Calculated properties

B8 BeSe was studied in GFN1-xTB (tight binding), where its V/N equals 15.1 A^3/atom.